Calculations on ZnAu$_2$Y$_3$ (space group #123) with r2SCAN meta-GGA yield a volume of 22.9 Å3/atom. Calculations on IrBiBa$_2$O$_6$ (space group #225) with r2SCAN meta-GGA yield an absorption cross section per unit volume of a small sphere in water from 400 to 700 nm of 4.3 μm²/μm³ and an absorption cross section per unit volume of a small sphere in water from 700 to 1350 nm of 1.0 μm²/μm³. With r2SCAN meta-GGA, we obtain for ZnS$_2$O$_7$ (space group #2) a mean net atomic charge of Zn from Bader analysis of 1.54 e, a mean net atomic charge of S from Bader analysis of 4.02 e and a mean net atomic charge of O from Bader analysis of -1.37 e. With r2SCAN meta-GGA, we obtain for Al$_2$Rh$_2$La (space group #139) a mean net atomic charge of La from Bader analysis of 1.56 e, a mean net atomic charge of Rh from Bader analysis of -2.26 e and a mean net atomic charge of Al from Bader analysis of 1.48 e. With r2SCAN meta-GGA, we obtain for Ga$_6$Ni$_6$Y (space group #71) a 4d-projected local density of states at the Fermi level per eV per yttrium atom of 0.54, a 3d-projected local density of states at the Fermi level per eV per nickel atom of 0.69, a 4s-projected local density of states at the Fermi level per eV per gallium atom of 0.039 and a 4p-projected local density of states at the Fermi level per eV per gallium atom of 0.36. Calculations on InPt$_2$Mg$_8$ (space group #12) with r2SCAN meta-GGA yield a density of states at the Fermi level with spin-orbit coupling of 0.32 per eV per atom. With r2SCAN+rVV10 shifted to the HSE06 gap, we obtain for RbAl(NH2)4 (space group P4/n) a direct absorption edge (α = 1 μm⁻¹) of 5.48 eV, a theoretical absorption onset relative to the band gap of 0.69 eV, a direct absorption edge (α = 10 μm⁻¹) of 6.23 eV, a direct contribution to the absorption coefficient at 589 nm of 0.00 per μm and an ideal solar cell efficiency η (thickness L = 0.5 μm, direct absorption) of 0.0 %. Calculations on TaPd12Al3 (space group P4/mmm) with r2SCAN meta-GGA yield a volume of 14.7 Å3/atom. Calculations on In$_5$Pt$_2$Y (space group #71) with r2SCAN meta-GGA yield a C44 of 33.1 GPa, a C55 of 22.9 GPa and a C66 of 32.8 GPa. With HSE06 hybrid DFT, we obtain for Mo$_2$WSe$_2$S$_4$ (space group #156) a theoretical smallest valence-to-conduction band separation at the same k-point of 1.21 eV, a theoretical band gap with SOC of 1.08 eV and a theoretical E$_g$^dir (with SOC) of 1.08 eV. With r2SCAN+rVV10, we obtain for Au$_4$Ba$_3$P$_2$ (space group #12) a main component V$_{zz}$ of the EFG tensor at P of -6.63 ×10²¹ V/m² and a η$_Q$(P) of 0.20. With r2SCAN meta-GGA, we obtain for Ir$_7$Mn (space group #225) a density of states at the Fermi energy of 0.73 per eV per atom. With r2SCAN meta-GGA, we obtain for TbZn12 (space group I4/mmm) a C11 of 202 GPa, a C12 of 35.2 GPa, a C13 of 59.2 GPa, a C33 of 151 GPa, a C44 of 63.7 GPa and a C66 of 51.4 GPa. Calculations on CsRhTeO6 (space group P312) with r2SCAN meta-GGA yield a m*$_{DOS}$ (electrons) of 8.6 m_0, an effective density of states for electrons at T = 300 K of 6.3e+20 cm⁻³, a spacing of the two lowest conduction bands in the spin channel of the CBM of 0.06 eV, a hole eff. mass of 7.3 m_0, a hole DOS effective mass of 7.2 m_0 and a valence band effective density of states N$_v$ at 300 K of 4.9e+20 cm⁻³. With r2SCAN meta-GGA, we obtain for Al$_6$Ni$_6$Hf (space group #71) a Hf 5d orbital occupancy per atom of 3.3, a centre of gravity of the occupied Hf 5d states with respect to the Fermi energy of -2.69 eV, a Ni 3d orbital occupancy per atom of 8.9, a centre of gravity of the occupied Ni 3d states with respect to the Fermi energy of -2.30 eV, an Al 3p orbital occupancy per atom of 2.4 and a centre of gravity of the occupied Al 3p states with respect to the Fermi energy of -3.99 eV. Calculations on Sn$_2$YLa$_3$ (space group #72) with r2SCAN meta-GGA yield a ħω_p of 2.12 eV, an RMS Fermi velocity of 2.93 ×10⁵ m/s, a λ × ρ$_0$ of 34.3 ×10⁻¹⁶ Ω m², a ħω_p,min of 1.77 eV, a Drude plasma energy (maximum over directions) of 2.45 eV and a ρλ product along the best axis of 26.5 ×10⁻¹⁶ Ω m².